Crystal, Symmetry, Method, "Eg (r2SCAN, no SOC) [eV]"
Ta3NbV4O20, "Pm, monoclinic", r2SCAN meta-GGA, 2.49
KSrYCl6, P-31c, r2SCAN meta-GGA, 5.77